trigonal CsVMo₂O₈ (cesium vanadium molybdenum oxide) in P3̄ was studied in PBEsol+U, where its maximum spin magnetic moment on a single atom equals 1.484 μ_B. alpha-NdB₃O₆ was studied in r2SCAN meta-GGA, where its maximum spin magnetic moment on a single atom equals 2.911 μ_B. A substitutional O impurity at the F site (OF) (site 2 of 6) in a sheet of ZnBi₂F₁₂ (zinc bismuth fluoride) (8.33% O substitution) was studied in r2SCAN meta-GGA (remark: doubtful: two programs disagree under PBEsol), where its maximum spin magnetic moment on a single atom equals 0.900 μ_B. Within r2SCAN meta-GGA, orthorhombic Li₃NpO₄ (lithium neptunium oxide) in Fmmm is found to have a maximum spin magnetic moment on a single atom of 1.735 μ_B. V2TiMoO8 in Immm was studied in HSE06 hybrid DFT, where its maximum spin magnetic moment on a single atom equals 1.248 μ_B. cubic Ba₂TiFeO₆ (barium titanium iron oxide) in Fm3̄m was studied in HSEsol, where its maximum spin magnetic moment on a single atom equals 3.797 μ_B. Within GGA-PBEsol, orthorhombic UWB₄ (uranium tungsten boride) in Cmmm (remark: doubtful) is found to have a maximum spin magnetic moment on a single atom of 0.509 μ_B. Within rVV10, a nanosheet of trigonal FePd₂O₆ (iron palladium oxide) in P3̄1m (2 monolayers) is found to have a maximum spin magnetic moment on a single atom of 1.668 μ_B.